Calculated properties

We ran RPBE//rev-vdW-DF2 on the reaction CCN* → C2* + N* on Ru/Si-terminated CsCl-type RuSi(110) (remark: a much lower path may exist) and found that its activation barrier relative to the adsorbed reactant is 2.49 eV. When the reaction NHNH* → 2 NH* on W(110) is calculated with optB88-vdW//rev-vdW-DF2 (remark: the same calculation in rev-vdW-DF2 missed its lab check), the activation barrier relative to the adsorbed reactant is 0.13 eV and the transition-state energy relative to the gas-phase reactant is -3.67 eV. When surface decomposition of MoO(OH)Cl₂* to MoO₂Cl₂* + H* on the Si termination of tetragonal-phase MoSi₂(112) is calculated with optB88-vdW//rev-vdW-DF2 (remark: the same calculation in rev-vdW-DF2 missed its lab check), the activation barrier relative to the adsorbed reactant is 1.32 eV. We ran optB88-vdW//rev-vdW-DF2 on scission of surface-bound Al(CH₃)₃ into surface-bound Al(CH₃)₂ and CH₃ on the Al/Co termination of CoAl(110) (remark: the same calculation in rev-vdW-DF2 missed its lab check; it probably has a faster way to split; DFT didn't follow the whole path) and found that its activation barrier relative to the adsorbed reactant is 0.08 eV and its transition-state energy relative to the gas-phase reactant is -1.12 eV.